DFT results

[r²SCAN] cubic Mn6NiGaN2 (space group Fm-3m): bare intraband plasma frequency ħω_p = 3.01 eV, position of the lowest plasmon resonance = 14.90 eV, solar absorptance at zero transmittance = 52 %, light transmittance τ_v of a 10 nm layer = 27 %, average interband dielectric loss factor ε″ over the 800–2500 nm band = 22
[r²SCAN] tetragonal AcMgTlH (space group P4/nmm): Tl 6p electron count per atom (filled states) = 2.8, Tl 6p-band center vs. E_F (occupied states) = -1.48 eV, H 1s electron count per atom (filled states) = 1.1, H 1s-band center vs. E_F (occupied states) = -4.23 eV
[r²SCAN] rhombohedral CaY2BiO6 (space group R3): basal-plane hole effective mass = 28 m_0
[r²SCAN] tetragonal Ce3GeO8 (space group I-42m): m*_DOS (electrons) = 48 m_0, effective conduction band density of states (300 K) = 8.3e+21 cm⁻³, energy difference between the first and second conduction bands = 0.00 eV, valence-band hole effective mass = 2.4 m_0, m_h* (DOS) = 6.8 m_0, valence-band effective DOS at room temperature = 4.4e+20 cm⁻³
[r²SCAN+rVV10] Tl2UCl5F (space group Cm): spontaneous magnetization = 0.092 T
[r²SCAN] orthorhombic La2Ag3Ga (space group Imm2): absorption cross section per particle volume (C_abs/V) for a small sphere immersed in water, 400 to 700 nm = 28 μm²/μm³, absorption cross section per particle volume (C_abs/V) for a small sphere immersed in water, 700 to 1350 nm = 6.1 μm²/μm³
[r²SCAN] orthorhombic YBi2TaO8 (space group Cmmm): formation energy per atom = -2.2 eV/atom
[r²SCAN] tetragonal SrAgIn3 (space group I4mm): width of the photon-energy range with hyperbolic dispersion = 0.00 eV, average interband dielectric loss factor ε″ over the 800–2500 nm band = 23
[r²SCAN] rhombohedral BaY(BO3)2 (space group R-3): average oxygen spin moment with its induced spin polarisation included = 0.17 μB
[r²SCAN+rVV10] cubic RbBaHgBi (space group F-43m): m*_DOS (electrons) = 1.1 m_0, effective conduction band density of states (300 K) = 3e+19 cm⁻³, energy difference between the first and second conduction bands = 1.07 eV, valence-band hole effective mass = 0.40 m_0, m_h* (DOS) = 2.0 m_0, valence-band effective DOS at room temperature = 7.2e+19 cm⁻³
[r²SCAN] CeZn5 (space group P6/mmm): resistivity–mean free path product along the worst axis = 23.6 ×10⁻¹⁶ Ω m²
[r²SCAN] orthorhombic Ti5Pt (space group Cmmm): average Bader volume of Ti = 14.5 Å3, average Bader volume of Pt = 27.1 Å3
[r²SCAN] tetragonal RbLiOsO4 (space group I-4): valence-band separation E_v1 − E_v2 = 2.23 eV
[HSE06] monoclinic C12H16CaN12O16Rb2 (space group C2/m): computed band-gap energy = 6.2 eV
[r²SCAN shifted to the HSE06 gap] monoclinic Ba2PaN3 (space group C2/m): computed E_onset − E_g = 0.51 eV, absorption threshold for vertical transitions at α = 10 μm⁻¹ = 2.64 eV, absorption coefficient at 589 nm from direct transitions = 8.3 per μm, photovoltaic efficiency limit of a 0.5 μm film from direct optical transitions = 19.5 %
[r²SCAN] orthorhombic Sc5HfGa6 (space group Immm): density of states at the Fermi level with spin-orbit coupling = 0.44 per eV per atom
[r²SCAN] orthorhombic Y3MgRhIr2Sn2 (space group Amm2): reflectance dip wavelength = 600 nm, reflectance at the dip minimum = 46 %
[r²SCAN] monoclinic Mg2Ti3O8 (space group C2/m): electron effective mass = 1.80 m_0
[r²SCAN] monoclinic Hf2Al3Ge2 (space group C2/m): CIELAB lightness = 79, a* (CIELAB colour) = 1, b* coordinate in CIELAB colour space = 0.00, chroma (C*_ab) = 1
[r²SCAN] rhombohedral Sr2Pd6Si (space group R-3m): PDOS(E_F) of strontium 4d orbitals per eV per atom of Sr = 0.14, PDOS(E_F) of palladium 4d orbitals per eV per atom of Pd = 0.13, PDOS(E_F) of silicon 3p orbitals per eV per atom of Si = 0.46
[r²SCAN] Ca2IrSi (space group Amm2): Fermi-level density of states = 0.44 per eV per atom
[r²SCAN+rVV10] monoclinic KCaPu2Br8 (space group P2/m): spontaneous magnetization = 0.30 T, Fermi-level spin polarization = 100 %
[r²SCAN] tetragonal ordered SrPt2In0.5Al1.5 (space group P-4m2): formation energy per atom = -1.0 eV/atom
[r²SCAN+rVV10] trigonal SrCa2Te3 (space group P-3m1): energy above the convex hull = 6 meV/atom, atomisation energy per atom = 4.27 eV/atom, mass density = 4.53 g cm⁻³, E_form (SOC) = -1.949 eV/atom
[r²SCAN+rVV10] rhombohedral Na2ReCl6 (space group R-3): shear modulus of elasticity = 9.5 GPa, modulus of elasticity = 23.8 GPa, Poisson ratio (ν) = 0.25, mass density = 3.42 g cm⁻³, hydrostatic bulk modulus = 14.9 GPa, A_U = 0.87
[r²SCAN] SrMg2ZnIn (space group I4mm): imaginary part of the dielectric constant due to interband transitions at 3 eV = 9.4, imaginary part of the dielectric constant due to interband transitions at 5 eV = 2.9
[r²SCAN] Li2ScAsSe4 (space group P2/m): hole mass 14° off the a-axis = 0.15 m_0, hole effective mass at 14° from the normal to the ab plane = 0.61 m_0, m*_h,b = 0.82 m_0
[r²SCAN] trigonal K3ScTa2O8 (space group P-3m1): cohesive energy including spin-orbit coupling = 6.05 eV/atom
[r²SCAN+rVV10] monoclinic Rb2USnS4 (space group P2/m): maximum spin moment within an atomic sphere = 1.92 μB
[r²SCAN] orthorhombic La4Ni3Pt (space group Pmm2) (remark: metallic, and in good metals electrons carry most of the heat): ratio of bulk modulus to shear modulus = 4.28, compressional wave velocity = 3.18 km/s, shear-wave speed c_s = 1.34 km/s, Debye sound velocity v_D = 1.52 km/s, Debye temperature = 158 K, minimum phonon thermal conductivity = 0.40 W/mK
[r²SCAN] hexagonal SrTiGe3 (space group P63/mmc): Ti NQCC (absolute value) = 10.7 MHz, frequency of the uppermost Ti NQR line = 2.30 MHz, Ge-site V_zz = -3.68 ×10²¹ V/m², η_Q(Ge) = 0.75, Ge NQCC (absolute value) = 17.4 MHz, frequency of the uppermost Ge NQR line = 2.77 MHz
[r²SCAN] trigonal ScPd2Ga2Sn (space group P-3m1): density of states at the Fermi level with spin-orbit coupling = 0.45 per eV per atom